Computed values

Within RPBE on rescaled r2SCAN geometries, a single H atom inserted into amorphous Ti47N33O20 (in one cell, at the most stable site, with nearby atoms Ti 1.84, Ti 1.92, Ti 1.95, Ti 2.19 Å away, without zero-point energy) (remark: not checked against measurements; a learned potential made the glass) is found to have a solution energy E_sol at the lowest-energy site (per atom, referenced to H2 gas) of -0.27 eV.